{"formula": "(101)-oriented alpha-cristobalite SiO₂ with a silanol number of 4.9 OH/nm2 (all single silanols)", "case": "reaction O-H* + SiH3Cl → O-SiH3* + HCl (first ligand exchange), 1.63 nm² cell", "xc": "RPBE//r2SCAN+rVV10", "remark": "not checked against measurements", "initial-state adsorption energy ΔE_ads (negative if energetically favourable) [eV]": 0.07, "E(separated products) − E(separated reactants) [eV]": 0.08, "overall reaction energy at the most favourable site found (isolated reactants → isolated products) [eV]": 0.09, "reaction energy from isolated reactants to adsorbed products (before desorption) [eV]": 0.21, "E_des of the gas-phase product [eV]": -0.13}
{"formula": "H-terminated Si(100)-(2×1) with one H per dimer atom", "case": "reaction Si-H* + La(iPrCp)3 → Si-La(iPrCp)2* + iPrCpH (ligand exchange on a hydrogen-ended surface), 1.18 nm² cell", "xc": "rev-vdW-DF2//r2SCAN+rVV10", "remark": "not checked against measurements", "initial-state adsorption energy ΔE_ads (negative if energetically favourable) [eV]": -1.03, "E(separated products) − E(separated reactants) [eV]": 0.59, "overall reaction energy at the most favourable site found (isolated reactants → isolated products) [eV]": 0.48, "reaction energy from isolated reactants to adsorbed products (before desorption) [eV]": 0.02, "E_des of the gas-phase product [eV]": 0.57}
{"formula": "chlorine-treated α-Al₂O₃(0001) carrying 5.1 terminal Cl/nm² and 5.1 bridging OH/nm²", "case": "reaction O-H* + ZnEt2 → O-ZnEt* + C2H6 (first ligand exchange), 1.37 nm² cell", "xc": "HSE06-D3(BJ)//r2SCAN+rVV10", "remark": "not checked against measurements", "binding energy before reaction (negative if bound) [eV]": -0.43, "energy of reaction between isolated reactants and isolated products [eV]": -1.47, "reaction energy from separated reactants to separated products, best site found [eV]": -1.82, "reaction energy from separated reactants to adsorbed products, before desorption [eV]": -1.67, "desorption energy of the gas-phase product [eV]": 0.20}
{"formula": "Br-terminated Ge(100)-(2×1) (one Br per dimer atom)", "case": "etch step (*Ge)2(*GeBr)GeBr + HF(g) → (*Ge)2(*GeBr)GeF + HBr(g) (HF replacing Br), 1.28 nm² cell", "xc": "HSE06-D3(BJ)//r2SCAN+rVV10", "remark": "not checked against measurements", "binding energy of the reactant to the surface (negative if bound) [eV]": -0.18, "E(separated products) − E(separated reactants) [eV]": 0.73, "reaction energy from separated reactants to adsorbed products [eV]": 0.46, "desorption energy E_des of the volatile product [eV]": 0.26}
{"formula": "amorphous Si₃N₄ surface terminated with 4.3 NH₂ and 4.3 NH per nm²", "case": "etch step (*N)2SiF2 + HF(g) → (*N)SiF3 + *NH (HF breaking the Si-N back bond, with a neighbouring group of the surface as the proton's relay; once the site has reacted with 1 HF), at the Si that starts bonded to F at 1.59, F at 1.60, N at 1.72 and N at 1.73 Å, whose 1.73 Å bond breaks, 1.16 nm² cell", "xc": "RPBE//r2SCAN+rVV10", "remark": "not checked against measurements; one patch of a glass that a learned potential made; one site of one small amorphous model; the surface is metastable, as it has a lower form", "binding energy of the reactant to the surface (negative if bound) [eV]": -0.40, "reaction energy ΔE at the best site identified (product minus isolated reactants) [eV]": -1.24}